First-principles data

formula  symmetry  case  theory  remark  result
the reaction Al(C2H5)I* → AlI* + C2H5* on Al-terminated D023-ZrAl3(110)  -  -  RPBE//rev-vdW-DF2  -  E_a from the adsorbed reactant 0.49 eV
α-TeO2  P4_12_12  Ag_i, under the most favourable growth conditions for the dopant, Δμ_Ag = 0 eV relative to the elemental phase  r²SCAN with HSE06 band edges  a lower state may be missing; not checked against measurements  formation energy in the +2 charge state with the Fermi level at the valence band maximum -0.87 eV; formation energy in the +1 charge state with the Fermi level at the valence band maximum -0.07 eV; formation energy in the 0 charge state with the Fermi level at the valence band maximum 3.13 eV; formation energy in the -1 charge state with the Fermi level at the valence band maximum 5.34 eV; formation energy ΔE_f with the Fermi level at the center of the bandgap 2.01 eV
amorphous phase of In-Ga-Zn-O with 1:1:4 cation stoichiometry  -  O atom (bonded to 4 Zn; 3.63 Å from the defect) at an O vacancy (charge +2; the missing O was bonded to 1 Ga and 3 Zn; nearest metals Ga at 1.8 Å, Zn at 2.0 Å, Zn at 2.3 Å, Zn at 2.5 Å and Ga at 2.9 Å)  DFT-r2SCAN  not checked against measurements; a learned potential made the glass; without the cell's charged background, about 0.2 eV higher per unit of positive charge; with the core hole its sign may differ  initial-state ΔBE(O 1s) vs. the O mean in the defect-free film 0.18 eV; initial-state ΔBE(O 1s) vs. the same atom without the defect 0.45 eV
polar o-HfO2 co-doped on the cation sublattice with La (9.38%) and V (9.38%)  -  zero stress, single Hf26La3V3O64 SQS cell, homogeneous polarization switching with polar and spacer layers interchanged  DFT-PBEsol  the same calculation in r2SCAN+rVV10 missed its lab check; the polar phase is strongly distorted; real films switch at far lower fields  homogeneous-switching coercive field from the path's steepest slope, forward 8.6 MV/cm; intrinsic switching field from the maximum slope of the energy path, backward 6.3 MV/cm
the reaction HCOOH* → CHOH* + O* on Ir(111) precovered with 1.9 hfac per nm²  -  1.61 nm² cell, hfac: hexafluoroacetylacetonate  harmonic transition-state theory on rev-vdW-DF2  this method missed its lab check on clean surfaces' barriers  base-10 logarithm of the forward reaction rate constant in s⁻¹ at 200 °C 2.0; base-10 logarithm of the forward reaction rate constant in s⁻¹ at 300 °C 3.7; base-10 logarithm of the forward reaction rate constant in s⁻¹ at 400 °C 4.8; 300 °C reverse rate constant per site at unit coverages, log10(k/s⁻¹) 6.7
O vacancy near the interface of SiO2 on the polar faces of GaN  -  GaN(0001)/a-SiO2, Ga face, interface 1, distance 1.2 Å into a-SiO2  DFT-HSE06  one site in one model; this method missed its lab check  (+2/0) charge transition level above the VBM of GaN 2.33 eV
hydroxylated wurtzite ZnO(0001) (5.6 bridging OH/nm²)  -  surface O atom (bonded to H and Zn, and to In of the adsorbate; 0.5 Å above the adsorbate-free surface's top heavy atom) beside the adsorbed product of the step O-H* + In(acac)3 → O-In(acac)2* + Hacac, adsorbed at an areal density of 0.92/nm²  PBEsol ΔSCF on r²SCAN+rVV10 geometries  its lab check passed, but had no case like this; the slab has an unscreened polarization field; the slab's own field lowers the top's lines by roughly 0.2 eV against the substrate's; the product may have lower forms  O 1s core ionization energy (relative to the vacuum level of the surface with no adsorbate, calibrated using one experimental peak) 534.69 eV; O 1s chemical shift referenced to the substrate's own O 1s line 1.17 eV
O penetration into W(100)  -  1.2 × 10¹⁴ O atoms/cm², from the preferred adsorption site to the preferred site up to 2.15 Å below the surface  r²SCAN+rVV10 on rescaled rev-vdW-DF2 geometries  the same calculation in rev-vdW-DF2 missed its lab check  overall ΔE‡ (no ZPE correction) 5.03 eV
amorphous ternary oxide containing gallium and zinc in a mole ratio of 1 to 2  -  O atom (bonded to 1 Ga and 3 Zn; 3.00 Å from the defect) at interstitial H (charge -1; as a hydroxyl; nearest metals Zn at 2.4 Å, Zn at 2.4 Å, Ga at 2.5 Å, Zn at 2.9 Å and Zn at 3.1 Å)  LAK on r²SCAN geometries  such values missed their lab check; a learned potential made the glass; metals trap two of the electrons, and in HSE06 such forms are almost never as stable as charge +1; includes a lasting rearrangement of the glass  electric quadrupole coupling constant C_Q of the O-17 nucleus 3.29 MHz
amorphous phase of In-Ga-Zn-O with 2:3:1 cation stoichiometry  -  O atom (bonded to 2 In and 1 Ga; 3.47 Å from the defect) at an O vacancy holding one H (charge +1; as H on metal; the missing O was bonded to 2 In and 2 Ga; nearest metals Ga at 1.9 Å, Ga at 2.2 Å, In at 2.4 Å, In at 2.4 Å and Zn at 3.5 Å)  DFT-r2SCAN  such values missed their lab check; a learned potential made the glass  electric quadrupole coupling constant C_Q of the O-17 nucleus 6.27 MHz; asymmetry parameter of the nuclear quadrupole interaction 0.38
substitutional magnesium on an nickel site in a-Ni50Zr50  -  mean of the per-site values  DFT-r2SCAN  not checked against measurements; a learned potential made the glass; only 1 site gave a value; sites were chosen for an easy hop of the host's atom  E_bind to an adjacent Ni vacancy (> 0 for attraction) 0.26 eV; vacancy-mediated migration barrier into an adjacent Ni vacancy 0.25 eV
amorphous ternary oxide containing indium and zinc in a mole ratio of 1 to 2  -  Zn atom (bonded to 5 O; 3.75 Å from the defect) at interstitial H (charge -1; as a hydroxyl; nearest metals Zn at 2.2 Å, Zn at 2.5 Å, Zn at 2.6 Å, In at 2.8 Å and In at 2.9 Å)  HSE06 on r²SCAN geometries  such values missed their lab check; a learned potential made the glass; it may ionize in a larger cell; metals trap two of the electrons, and in HSE06 such forms are almost never as stable as charge +1; the sign means little, as η is near 1  ⁶⁷Zn quadrupole coupling constant (C_Q) -12.9 MHz